Simulation summary

Calculations on substitutional P on the C site (next to 3 Si and 1 Ti) in C$_{2}$SiTi (R3m) (7.14% P substitution) with PW91 yield a calculated widest gap in the density of states around E$_{F}$ of 1.166 eV and a calculated energy gap between occupied and unoccupied states of 0.000 eV.